First-principles data

Crystal; Space group; Theory; E_form [eV atom⁻¹]
BaTl2; P63/mmc; GGA-PBEsol; -0.44